compound & system & method & remark & Fermi-level-independent charge state in the band gap of amorphous Si₃N₄ [e] \\
\hline
regular N atom (as a self-trapping site) near the interface of SiO2 on Si3N4 & 6.2 Å deep in the a-Si₃N₄ layer measured from interface 2, bonded to 3 Si & HSE06 & one site in one model; shallow levels aren't counted & 0.00 \\